DFT results

When a Re-on-Ti substitution in A15 Ti3Ir in Pm-3n (1 out of 24) is calculated with DFT-PBEsol, the electronic DOS in a window of about ±0.4 eV centered on the Fermi energy is 1.210 states/eV per atom. When Ti2Co3Ni in R-3m is calculated with r2SCAN+rVV10 (remark: doubtful: the cells may be in different spin or electronic states, so their differences needn't come from the stated change), the electronic DOS in a window of about ±0.4 eV centered on the Fermi energy is 1.292 states/eV per atom. When a Co-on-Al substitution in fluorite-type platinum dialuminide in Fm-3m (1 out of 16) is calculated with DFT-PBEsol, the electronic DOS in a window of about ±0.4 eV centered on the Fermi energy is 0.451 states/eV per atom, the spin polarisation of the electronic states near the Fermi level is -9.71 %, the net spin magnetization integrated over the cell is 0.613 μB and the maximum local spin moment is 0.803 μB. When MgSc2Si2 in P4/mbm is calculated with WC, the electronic DOS in a window of about ±0.4 eV centered on the Fermi energy is 0.405 states/eV per atom.